| Formula | Symmetry | Case | Method | Remark | Result |
|---|---|---|---|---|---|
| silicon | Fd-3m | Si-site Fe at a full 60° dislocation, Burgers vector 1/2⟨110⟩, line along ⟨110⟩, glide plane (111), core structure: glide set, with a 5/7 ring and its core atoms paired along the line, one defect per 15.4 Å of line | HSE06 on r2SCAN geometries | not checked against measurements | ground-state charge of the core-segregated defect with EF at the middle of the band gap 0.00 e; lowest-formation-energy charge state in the bulk crystal, EF at midgap -1 e; (+1/0) transition level above the bulk valence band maximum for the defect in bulk material 0.11 eV; (0/-1) transition level above the bulk valence band maximum for the defect in bulk material 0.40 eV |
| bare NiAl(110) | - | ordered monolayer of the thiol C6HF5S (R-SH → RS* + ½ H2, R = pentafluorophenyl), 3.46 molecules per nm², 2 per cell | rev-vdW-DF2 | not checked against measurements | reaction energy per molecule relative to the uncoated surface and gas-phase molecules (negative = favorable) -1.36 eV; ΔE_rxn per unit area (vs uncoated surface + gas, negative if exothermic) -4.7 eV/nm²; Φ_bare 4.91 eV |
| ordered ZnSe0.25S0.75 | P-43m | Pb-on-Zn substitution, an ordered alloy, in the growth that favours it most, with chemical potentials relative to the elements of 0 eV for Pb and -0.36 eV for Zn | r2SCAN with HSE06 band edges | not checked against measurements | E_f(q = +2, EF = E_VBM) 0.17 eV; E_f(q = +1, EF = E_VBM) 0.66 eV; E_f(q = 0, EF = E_VBM) 1.67 eV; E_f(q = -1, EF = E_VBM) 5.16 eV; E_f(q = -2, EF = E_VBM) 8.56 eV; formation energy for EF in the middle of the band gap 1.67 eV |
| amorphous In-Ga-Zn oxide (In:Ga:Zn = 1:3:6) | - | metal with a share of the trapped electrons at interstitial H (charge -1; with two electrons trapped on metals) | LAK ΔSCF on r2SCAN geometries | not checked against measurements; a learned potential made the glass; without the cell's charged background, about 0.2 eV higher per unit of positive charge; some sites may ionize in a larger cell; most sites include a lasting rearrangement of the glass; most sites are probably less stable than at charge +1 | mean shift in In 3d core-electron binding energy (ΔCEBE) across 17 sites where the atom is indium, measured from that element's average in the defect-free film -0.42 eV; In 3d BE shift vs. the defect-free film's In mean (lowest of 17 In sites) -0.99 eV; highest In 3d core-level shift among 17 In sites, relative to the mean In 3d binding energy of the defect-free film -0.06 eV; In 3d core-level shift (CLS) averaged over the 6 sites with 3 O as bonded neighbours and referenced to the mean In binding energy in the defect-free film -0.23 eV; In 3d core-level shift (CLS) averaged over the 10 sites with 4 O as bonded neighbours and referenced to the mean In binding energy in the defect-free film -0.53 eV; mean shift in Zn 2p core-electron binding energy (ΔCEBE) across 29 sites where the atom is zinc, measured from that element's average in the defect-free film -0.15 eV |
| amorphous In-Zn oxide (In:Zn = 5:1) | - | O atom (of a hydroxyl; neighbours In at 2.26 Å (which has 6 O), In at 2.30 Å (5 O), In at 2.33 Å (6 O); H at 1.007 Å; 1.01 Å from the defect) at interstitial H (charge +1; as a hydroxyl; nearest metals In at 2.6 Å, In at 2.7 Å, In at 2.8 Å, In at 2.9 Å and In at 3.0 Å), 1 eV broadening, energy scale calibrated to ZnO's measured peak | LAK with a full core hole on r2SCAN geometries | not checked against measurements; a learned potential made the glass | oxygen K-edge photoabsorption cross section at peak 1 of 3 0.85 Mb; σ_abs at O K-edge peak 2 of 3 1.22 Mb; O K-edge XAS peak height (absolute cross section, 3rd of 3 peaks) 0.35 Mb |
| the reaction Ni(CH2CHCH2)Cp(g) + 4 SiH2I2(g) → NiSi2(s) + CpH(g) + 2 SiI4(g) + 3/2 C2H2(g) + 9/2 H2(g) | - | - | r2SCAN+rVV10//rev-vdW-DF2 | this method missed its lab check, putting depositions too far uphill | reaction energy (electronic) 1.89 eV; ΔG at 200 °C with each gas at 1 bar -0.49 eV; ΔG at 300 °C with each gas at 1 bar -0.92 eV; ΔG at 400 °C with each gas at 1 bar -1.35 eV |
| W in place of one Si atom 0.7 Å below the Si/Ti-terminated TiSi(210) surface | - | axes b < c < a | r2SCAN+rVV10 on rescaled rev-vdW-DF2 geometries | the same calculation in rev-vdW-DF2 missed its lab check on pure metals | W-for-Si substitution energy vs. solid tungsten and silicon 3.33 eV; impurity segregation energy, E(this site) − E(same site type 5.0 Å deep) -0.09 eV |
| non-crystalline Ga-Zn oxide of metal composition Ga:Zn = 1:2 | - | O atom (bonded to 3 Ga; 2.61 Å from the defect) at interstitial H (charge -1; as H on metal; nearest metals Zn at 1.7 Å, Ga at 1.7 Å, Zn at 2.7 Å, Zn at 3.0 Å and Zn at 3.1 Å) | HSE06 on r2SCAN geometries | such values missed their lab check; a learned potential made the glass; usually not the lowest form at this charge | ¹⁷O quadrupolar coupling constant C_Q 5.38 MHz |
| bilayer of GaSe-type GaInSe2 (Se-In-Ga-Se from the bottom) on SnSe2 in AbC CbbC stacking | - | sites lettered from the bottom, anions in capitals, strained to a common lattice | LDA | not checked against measurements | energy relative to AbC AccA stacking 79.08 meV per unit cell; distance from the top atomic plane of the lower layer to the bottom atomic plane of the upper layer 3.671 Å; out-of-plane potential difference (top minus bottom, in vacuum) 270.3 mV |
| AlHI2* → AlI2* + H* step on a η2-CuAl(001) slab with Al/Cu termination, Miller indices referred to axes b < c < a | - | - | optB88-vdW//rev-vdW-DF2 | this method puts whole depositions too far uphill | reaction energy E_rxn, non-interacting separate adsorbates 0.12 eV |
| amorphous In2O3 | - | reaction In-O + HBr → In-Br + H-O of one molecule with one In-O bond, at one 2.06 Å bond picked for a low transition state, with the attacked In bonded to 5 O, and the leaving O to 3 In at angles of 119° and 122° to the bond | r2SCAN+rVV10 | this method missed its lab check on reaction energies; a learned potential made the glass; other bonds change too; the search is unsure in glasses with a metal; the molecule falls apart with no barrier; the attacked bond doesn't fully break; includes a lasting rearrangement of the glass | G(products) − G(reactants) at 25 °C with each gas at 1 bar 0.87 eV; G(products) − G(reactants) at 400 °C with each gas at 1 bar 1.47 eV; G(products) − G(reactants) at 900 °C with each gas at 1 bar 2.26 eV |
| reaction NiCp(NO)* → Ni(cyclo[CCHCHCHCH])(NO)* + H* on Ni-terminated δ-Ni2Si(100) (axes b < a < c) | - | - | harmonic transition-state theory on rev-vdW-DF2 | this method missed its lab check on barriers; an adsorbate's ring lies on the surface, and has nearly left its metal | log10 of the forward rate coefficient in s⁻¹ at 200 °C 4.0; log10 of the forward rate coefficient in s⁻¹ at 300 °C 5.7; log10 of the forward rate coefficient in s⁻¹ at 400 °C 6.9; base-10 logarithm of the per-site reverse rate constant in s⁻¹ at 300 °C and unit coverages 10.9 |
| one F atom on free-standing graphene with a divacancy whose 4 rim atoms are replaced by N | - | at the transition state for passing through | r2SCAN+rVV10 | - | highest harmonic vibrational frequency of the guest (sheet fixed) 758 1/cm; 2nd highest guest harmonic frequency in the rigid-sheet approximation 430 1/cm; harmonic wave number of the guest with the sheet clamped, 3rd highest mode, imaginary as negative -161 1/cm |
| monoclinic gallia | - | K-on-Ga substitution, charge +2, spin 2, on the Ga site with 4 O at a mean 1.84 Å, about C1 symmetry, nucleus: Ga with 6 O at 1.87 to 2.10 Å, 5.26 Å from the atom with the most spin | DD-PBE0 on HSE06 geometries | a lower, rearranged state exists; the ground state is unsure | CQ(⁶⁹Ga) -19.7 MHz; net spin within the atom's Voronoi cell -0.008 electrons |
| InSb (F-43m) with Si on 6.25% of the Sb sites (9.0×10²⁰ cm⁻³) | - | periodic array of neutral dopants, at the undoped r2SCAN+rVV10 lattice, no spin-orbit coupling | LAK on r2SCAN geometries | the same calculation in HSE06 missed its lab check | calculated Eg(charged) − Eg(neutral) for the undoped host with as many holes in jellium -0.004 eV; optical band gap widening (undoped host, same hole concentration, jellium background) 0.595 eV; hole optical effective mass (undoped host, same hole concentration, jellium background) 0.408 m_e; unscreened free-carrier plasma energy of the dopant-free host under p-type jellium doping to the same carrier concentration 1.75 eV |
| a Ga dangling bond (backed by three N) with added H near the interface of SiO2 on the polar faces of Al0.25Ga0.75N | - | 0.6 Å into the Al0.25Ga0.75N from interface 1, the metal face, (0001), of Al0.25Ga0.75N against SiO2 | HSE | one site in one model; a lower structure may be missing; not checked against measurements | binding energy of H (positive for bound) referenced to the H interstitial 4.8 Å deep in Al0.25Ga0.75N, EF at midgap of Al0.25Ga0.75N 0.62 eV; hydrogen binding energy (> 0 if bound) relative to the interstitial 4.8 Å within Al0.25Ga0.75N, EF at the CBM of Al0.25Ga0.75N 2.17 eV |
| elementary step SiH2I2* → SiH2I* + I* on tetragonal WSi2(112) (Si termination) with CH3 pre-adsorbed at 4.8 per nm² | - | 1.24 nm² cell | harmonic transition-state theory on rev-vdW-DF2 | this method missed its lab check on clean surfaces' barriers; the barrier may be too high, as the path starts above the reactants' lowest state; the surface itself rearranges; the layer rearranges into a higher form than its reference, and a lower one may exist | log10 of the forward rate coefficient in s⁻¹ at 200 °C -0.9; log10 of the forward rate coefficient in s⁻¹ at 300 °C 1.3; log10 of the forward rate coefficient in s⁻¹ at 400 °C 2.9; base-10 logarithm of the reaction probability per incident gas molecule at 300 °C, if not blocked by the layer -13.0 |
| reaction 9 Cu(dmap)2(g) + 18 [Al(CH3)2Cl]2(g) → Cu9Al4(s) + 18 Al(dmap)Cl2(g) + 14 Al(CH3)3(g) + 30 CH3(g) | - | dmap: 1-dimethylamino-2-propoxide | RPBE//rev-vdW-DF2 | this method missed its lab check, putting depositions too far uphill | reaction energy (electronic) 25.72 eV; ΔG at 200 °C with each gas at 1 bar -2.40 eV; ΔG at 300 °C with each gas at 1 bar -7.56 eV; ΔG at 400 °C with each gas at 1 bar -12.66 eV |
| non-crystalline In-Zn oxide of metal composition In:Zn = 1:2 | - | O atom (neighbours Zn at 2.05 Å (which has 5 O), Zn at 2.08 Å (4 O), Zn at 2.09 Å (4 O), Zn at 2.11 Å (5 O), Zn at 2.36 Å (6 O)), defect-free, quenched sample 3, 1 eV broadening, energy scale calibrated to ZnO's measured peak | LAK with a full core hole on r2SCAN geometries | such values missed their lab check; a learned potential made the glass | E_onset (O K-edge, σ = 0.25 Mb) 531.70 eV; O K-edge absorption centroid position in the 528–548 eV window 538.17 eV; photon energy of the 1st of 3 absorption maxima at the oxygen K edge 533.8 eV; energy of the 2nd of 3 maxima in the oxygen K-edge X-ray absorption spectrum 540.0 eV; O K-edge absorption peak energy (3rd of 3 peaks) 546.6 eV |
| molybdenum phosphide | P-6m2 | F interstitial, under 1 bar of F2, if no compound forms | r2SCAN+rVV10 on rescaled r2SCAN geometries | not checked against measurements | log10 of the fluorine solubility (atoms per host atom) at 100 °C -12.5; log10 of the fluorine solubility (atoms per host atom) at 400 °C -9.1; log10 of the fluorine solubility (atoms per host atom) at 800 °C -7.5 |
| N_O defect near the interface of SiO2 with the polar faces of GaN | - | 0.7 Å into the amorphous SiO2 from interface 1, the Ga face, (0001), of GaN against SiO2, at a site bonded to 2 Ga + 1 Si | TASK | one site in one model; shallow levels aren't counted | equilibrium trap charge state with the Fermi level at Ev of GaN 0.00 e; stable charge q at the GaN conduction-band edge Fermi level position -1 e |
| Si vacancy (V_Si) near the interface of a coherent Si0.5Ge0.5 film on Si(001) | - | 4.8 Å into the Si from interface 1, at a site bonded to 4 Si | TASK | one site in one model; one charge is only metastable; the same calculation in HSE06 missed its lab check | Et − Ev (+1/0), Si0.5Ge0.5 -0.42 eV |
| the gas-phase oxygen transfer NbHCp2 + N2O → NbH(O)Cp2 + N2 | - | - | PBE0-D3(BJ)//ωB97X-D3(BJ) | the same calculation in ωB97M-V missed its lab check on activation energies; a far lower saddle may exist | enthalpy of activation at 298 K (triplet pathway, from separated reactants) -21.8 kJ/mol |
| polar orthorhombic Hf0.75Zr0.25O2 with Ti substituting for 3.12% of the cations | - | stress-free, one quasi-random Hf23Zr8TiO64 cell, uniform polarization reversal with oxygen crossing the cation planes, through Pbcm | r²SCAN | the same calculation in r2SCAN+rVV10 missed its lab check; real films switch at far lower fields | ideal coercive field from the steepest point of the switching energy profile, forward 16.6 MV/cm; intrinsic coercive field from the maximum slope of the switching path, backward 16.7 MV/cm |
| cubic yttrium(III) oxide | - | missing Y atom next to a N-on-O substitution, charge -3, spin 1/2, on the Y site with 6 O at a mean 2.28 Å, about C1 symmetry, nucleus: Y with 5 O at 2.12 to 2.40 Å and 1 N at 2.31 Å, 2.31 Å from the atom with the most spin | r2SCAN on HSE06 geometries | - | net spin within the atom's Voronoi cell 0.008 electrons |
| the reaction Al(CH3CH(CH2)CH3)3Cl* + ZrCpCl2* → Al(CH3CH(CH2)CH3)2Cl* + Zr(CH3CH(CH2)CH3)CpCl2* on Al-terminated D023-ZrAl3(110) | - | - | rev-vdW-DF2 | - | transition-state Al–C bond length for the bond being broken 2.51 Å; C-Zr bond length in the transition state (forming bond) 2.59 Å; ν_imag of the transition state (magnitude, slab frozen) 222 1/cm; net atomic Bader charges summed over the adsorbate in the transition state -1.15 e; change in forward activation energy on including zero-point energy 0.03 eV |
| non-crystalline In-Zn oxide of metal composition In:Zn = 1:5 | - | Zn atom (bonded to 4 O; 3.65 Å from the defect) at an O vacancy holding two H (charge +2; as one H on metal and a hydroxyl; the missing O was bonded to 4 Zn; nearest metals Zn at 1.7 Å, Zn at 2.0 Å, Zn at 2.2 Å, Zn at 2.6 Å and In at 3.1 Å) | r²SCAN | not checked against measurements; a learned potential made the glass; includes a lasting rearrangement of the glass; without the cell's charged background, about 0.2 eV higher per unit of positive charge; with the core hole its sign may differ | initial-state ΔBE(Zn 1s) vs. the Zn mean in the defect-free film -0.02 eV; change in the atom's initial-state Zn 1s binding energy on introducing the defect 0.14 eV |
| (101)-oriented alpha-cristobalite SiO2 with a silanol number of 4.9 OH/nm2 (all single silanols) | - | reaction O-SiHCl2* + H2 → O-SiH2Cl* + HCl (co-reactant's ligand exchange; following O-H* + SiHCl3 → O-SiHCl2* + HCl; the grafted Si is bonded to one O of the surface), 1.63 nm² cell | transition-state theory on rev-vdW-DF2//r2SCAN+rVV10 | r2SCAN+rVV10 missed its lab check on barriers | lg(r/s⁻¹) per vacant site for reaction from the gas phase at 100 °C and 1 Torr -23.2; lg(r/s⁻¹) per vacant site for reaction from the gas phase at 200 °C and 1 Torr -17.4; lg(r/s⁻¹) per vacant site for reaction from the gas phase at 300 °C and 1 Torr -13.7; lg(r/s⁻¹) per vacant site for reaction from the gas phase at 400 °C and 1 Torr -11.0 |
| surface reaction SiHCl_ads → SiH_ads + Cl_ads on C54-type TiSi2(131) terminated by both Si and Ti atoms (axis convention a < b < c) | - | - | optB88-vdW//rev-vdW-DF2 | the same calculation in rev-vdW-DF2 missed its lab check; the saddle has no imaginary mode on a rigid slab | activation energy from the adsorbed reactant 0.00 eV |
| MgO | Fm-3m | N on O's site next to interstitial H, charge -1, spin 1/2, about Cs symmetry, nucleus: O with 1 H at 1.92 Å and 6 Mg at 2.04 to 2.25 Å, 1.92 Å from the atom with the most spin | HSE | this charge is never the stable one | ¹⁷O principal hyperfine coupling constant (smallest in magnitude) -69.7 MHz; intermediate-magnitude principal value of the ¹⁷O hyperfine tensor -69.7 MHz; principal component of A(¹⁷O) with the largest absolute value -127 MHz; core-polarisation term of the isotropic ¹⁷O HFCC 15.0 MHz |
| hydroxylated rutile SnO2(110) with 4.7 terminal OH and 4.7 bridging OH per nm² | - | reaction O-InCl2* + H2O → O-InCl(OH)* + HCl (co-reactant's ligand exchange; following O-H* + InCl3 → O-InCl2* + HCl; the grafted In is bonded to one O and one OH of the surface), 1.29 nm² cell | ωB97M-V//r2SCAN+rVV10 | not checked against measurements; other bonds change too; sensitive to the slab's thickness | energy of the separated products relative to the separated reactants 0.69 eV; ΔE_des of the gaseous product 0.45 eV |
| 4H-silicon carbide | - | Ta interstitial, 4H polytype, charge +3, no free-carrier scattering, 1e20 defects/cm³ | r2SCAN + T-matrix and Boltzmann transport | this method missed its lab check on dopants that give free carriers; the defect's scattering is probably a little low | mode-averaged phonon-defect scattering rate at ν = 2 THz 5.4 ns⁻¹; mode-averaged phonon-defect scattering rate at ν = 3 THz 100 ns⁻¹; mode-averaged phonon-defect scattering rate at ν = 4 THz 410 ns⁻¹; mode-averaged phonon-defect scattering rate at ν = 6 THz 170 ns⁻¹; mode-averaged phonon-defect scattering rate at ν = 8 THz 180 ns⁻¹; mode-averaged phonon-defect scattering rate at ν = 12 THz 210 ns⁻¹ |